Computed values

| compound | system | functional | remark | result |
|---|---|---|---|---|
| near-interface Si dangling bond backed by three Si, Al₂O₃ on Si(001) | 0.9 Å into the Si from interface 1, the upper (001) face of Si against Al2O3, total charge 0, reaction: Si-H + H′2 → Si-H′ + HH′ | HISS + transition-state theory with a kT/h prefactor | one path at one site in one model; more than one step, with one saddle converged; the same calculation in HSE06 missed its lab check | lg(kf/s⁻¹), ZPE-corrected, at 125 °C -10.2; lg(kf/s⁻¹), ZPE-corrected, at 400 °C -0.5; zero-point-corrected log10 of the reverse reaction rate in s⁻¹ at 125 °C -10.2; zero-point-corrected log10 of the reverse reaction rate in s⁻¹ at 400 °C -0.6 |
| amorphous SiO₂ with 4.1 OH per 100 Å² of surface | reaction O-H* + Ru(EtCp)(dmpd) → O-Ru(EtCp)* + Hdmpd (Ru(EtCp)(dmpd) = (2,4-dimethylpentadienyl)(ethylcyclopentadienyl)ruthenium) at a full inhibitor layer of bis(dimethylamino)dimethylsilane (bound by SiMe2(NMe2)2 + H* → SiC4H12N* + C2H7N; 2.1 per nm²), 1.45 nm² cell, gas at 10 Pa | transition-state theory on optB88-vdW//r2SCAN+rVV10 | not checked against measurements; one patch of a glass that a learned potential made; the slab has a lower form; with estimated vibrations | activation energy of the reaction from the adsorbed state, from the local Arrhenius slope at 250 °C 1.22 eV; common logarithm of the forward reaction rate coefficient (per second, from the adsorbed state) at 250 °C 1.7; log10 of the back-reaction rate constant in s⁻¹ at 250 °C 11.1; activation energy from the local Arrhenius slope for gaseous product desorption at 250 °C 1.47 eV; log10 of the desorption rate constant of the gaseous product in s⁻¹ at 250 °C 5.5; log10 of the reaction probability at 250 °C -13.3 |
| atomic F adsorbed on fluorinated monoclinic HfO2(001), with 7.6 bridging F per nm² | coverage 0.95 per nm² | RPBE-D3//r2SCAN+rVV10 | not checked against measurements; one of several forms of this termination; the surface is metastable, as it has a lower form | adsorption energy E_ads (negative = exothermic) -2.04 eV; energy of adsorption from half an isolated F₂ molecule -1.07 eV |
| AlN(101̄0) surface terminated by one NH₂ per top-layer Al and one H per top-layer N | reaction N-H* + N-AlMe(OiPr)* → (N)2Al(OiPr)* + CH4 (later ligand exchange; following N-H* + AlMe2(OiPr) → N-AlMe(OiPr)* + CH4; the grafted Al is bonded to one N and one NH2 of the surface), 0.93 nm² cell | r2SCAN+rVV10 | - | d(H–C) at the TS (bond formed) 1.37 Å; d(Al–N) at the TS (bond formed) 2.00 Å; R(N-H) in the transition-state geometry, bond broken 1.39 Å; R(Al-C) in the transition-state geometry, bond broken 2.32 Å; lower bound on the imaginary frequency of the transition state 1297 cm-1 |